Simulation summary

Ca2CuZn3 [R-3m] / r2SCAN / resistivity times mean free path, ρλ (along c) 14.44 10⁻¹⁶ Ω m²
YRuRhAs2 [I-4m2] / r2SCAN / resistivity times mean free path, ρλ (along c) 11.82 10⁻¹⁶ Ω m²